Calculations on rhombohedral Bi₃SbTe₆ (space group R3m) with rev-vdW-DF2 yield a volume of 34.2 A^3/atom.

With r²SCAN, we obtain for Ti3Cu2Ru (space group Pmmn) an average DOS within approximately ±0.4 eV of the Fermi level of 0.869 states/eV per atom.

With PBE, we obtain for rhombohedral RuMoN₂ (ruthenium molybdenum nitride) (space group R3̄m) (remark: without LO-TO splitting) a highest Γ-point phonon frequency of 473 cm-1.

With MACE-MPA-0+D3(BJ) (machine-learned potential), we obtain for rhombohedral ScGa₂AlO₆ (scandium gallium aluminum oxide) (space group R3) a frequency of the lowest Γ-point optical mode (negative values denote imaginary frequencies) of 164.8 cm-1.

Calculations on tetragonal HfGeO₄ (hafnium germanate) (space group P4̄m2) with HSEsol yield a computed minimum direct energy gap of 2.391 eV.

Calculations on orthorhombic V₂S₅ (vanadium pentasulfide) (space group Cmmm) (pressure: 1.5 GPa) with WC yield an average DOS within approximately ±0.2 eV of the Fermi level of 0.527 states/eV per atom, a near-EF spin polarization of 17.83 % and a maximum atom-resolved spin moment of 0.536 μB.

With GFN1-xTB (tight binding), we obtain for Ga8P5As2Sb (space group R3m) a volume of 23.6 A^3/atom.

With SevenNet-l3i5 (machine-learned potential), we obtain for orthorhombic CsAlHf₂S₅O (space group Amm2) (remark: without LO-TO splitting) a highest Γ-point phonon frequency of 577 cm-1.

With PBE, we obtain for cubic barium titanate (under biaxial strain of +2.4% in the (001) plane, other dimensions fixed) (remark: doubtful) a harmonic average of the effective mass of holes over crystal directions of 1.201 m_0.

Calculations on monoclinic PtNi₃GeSi₃ (space group Pm) (under biaxial strain of -1% in the (001) plane) with PBEsol yield an average DOS within approximately ±0.2 eV of the Fermi level of 0.311 states/eV per atom, an energy difference ΔE with respect to the unstrained lattice of 2.494 meV per atom and a half-trace of the in-plane stress tensor (compression negative) of -3.054 GPa.

With rev-vdW-DF2, we obtain for monoclinic MoVSn₂Se₈ (molybdenum vanadium tin selenide) (space group P2/m) a unit-cell parameter a of 6.838 Å, a b lattice parameter of 3.558 Å, a c-axis lattice parameter of 11.48 Å, a crystallographic density Dx of 6.046 g/cm^3, an average nearest-neighbor distance of 2.560 Å and a lattice parameter β (conventional cell) of 92.75 °.

With LDA, we obtain for a 2D sheet of WReO₆ (tungsten rhenium oxide) (remark: doubtful) a workfunction of 7.02 eV.

Calculations on 211 MAX phase Zr₂AlC (under biaxial strain of -1% in the (0001) plane) with r²SCAN yield an average DOS within approximately ±0.2 eV of the Fermi level of 0.310 states/eV per atom, an energy difference ΔE with respect to the unstrained lattice of 3.334 meV per atom and a half-trace of the in-plane stress tensor (compression negative) of -3.127 GPa.

Calculations on tetragonal Fe-Pt-Ni compound FePtNi₆ (space group P4/mmm) (under biaxial strain of +1% in the (110) plane) with PBEsol yield an average DOS within approximately ±0.2 eV of the Fermi level of 1.260 states/eV per atom, a near-EF spin polarization of -62.96 %, a maximum atom-resolved spin moment of 2.827 μB, an energy difference ΔE with respect to the unstrained lattice of 2.901 meV per atom and a half-trace of the in-plane stress tensor (compression negative) of 4.302 GPa.

With PBEsol, we obtain for CdMgGa4O8 (space group F-43m) a heat of formation of -1.98 eV per atom.

With r²SCAN, we obtain for monoclinic Ti₂V₂Si₃Pd (space group Pm) (remark: doubtful: it includes the strain energy of another functional's geometry) a heat of formation of -0.47 eV per atom.

Calculations on cubic SrSnO3 (space group Pm-3m) (-2% uniaxial strain along [111]) with TPSS yield a harmonic average of the effective mass of holes over crystal directions of 0.987 m_0, an energy difference ΔE with respect to the unstrained lattice of 3.906 meV per atom and a uniaxial stress (tension positive) of -4.448 GPa.

With PBEsol, we obtain for cubic La₂TiNiO₆ (lanthanum titanium nickel oxide) (space group Fm3̄m) a volume of 11.6 A^3/atom.

Calculations on orthorhombic Fe-Co-Pt-Pd compound Fe₃Co₄PtPd₄ (space group Pmm2) (under biaxial strain of -1.5% in the (010) plane) with MACE-MPA-0 (machine-learned potential) yield a volume of 13.2 A^3/atom.

With PBE, we obtain for orthorhombic ZrTiO₄ (zirconium titanate) (space group Pmn2₁) a volume of 11.9 A^3/atom.

With PET-MAD-S 1.6 (machine-learned potential), we obtain for Si3Ge3N8 (space group R3) a volume of 10.4 A^3/atom.

With WC, we obtain for orthorhombic Ba₂ZnS₃ (barium zinc sulfide) (space group Pnma) (under biaxial strain of -1.5% in the (001) plane, other dimensions fixed) a harmonic average of the effective mass of holes over crystal directions of 0.660 m_0, an energy difference ΔE with respect to the unstrained lattice of 4.453 meV per atom and a half-trace of the in-plane stress tensor (compression negative) of -1.935 GPa.

With PBE, we obtain for orthorhombic Fe-Co-Ni compound FeCo₂Ni (space group Cmmm) (under biaxial strain of -0.5% in the (001) plane) a magnetization M of 1.62 μ_B/atom.

Calculations on rhombohedral CdInAlO₄ (cadmium indium aluminum oxide) (space group R3m) with PBE yield a C13 of 114.9 GPa, a C33 of 267.2 GPa, a C44 of 26.84 GPa, a Voigt-Reuss-Hill Poisson ratio ν_VRH of 0.377, a longitudinal wave velocity of the polycrystalline aggregate of 5.799 km s⁻¹ and a S-wave velocity of the polycrystalline material of 2.581 km s⁻¹.

With PBEsol, we obtain for hexagonal MnCa₄S₅ (manganese calcium sulfide) (space group P6̄m2) a maximum atom-resolved spin moment of 4.299 μB.

Calculations on monoclinic Ba₂Sc₄HfZrO₁₂ (space group Pm) (pressure: 4 GPa) with optB88-vdW yield a volume of 12.5 A^3/atom.

Calculations on orthorhombic Sr₂BiTaO₆ (strontium bismuth tantalum oxide) (space group Pmm2) with r²SCAN (remark: doubtful) yield a harmonic average of the effective mass of holes over crystal directions of 1.127 m_0.

With PBE+U, we obtain for Li2Ag3MnF8 (space group P1) a heat of formation of -2.20 eV per atom.

With PBE, we obtain for tetragonal Hf₃Ti₅N₈ (hafnium titanium nitride) (space group P4̄m2) a volume of 10.5 A^3/atom.

With TPSS, we obtain for orthorhombic MgMnSSe (space group Pmm2) (remark: not the ground state) a CBM effective mass of 1.45 m_0.

With r²SCAN, we obtain for orthorhombic AsNbO₄ (space group Cmmm) a volume of 12.0 A^3/atom.

Calculations on a 2D sheet of WMoTe₄ (tungsten molybdenum telluride) (isotropic in-plane strain of +1.2%) with PBE (remark: doubtful) yield an average DOS within approximately ±0.2 eV of the Fermi level of 0.173 states/eV per atom.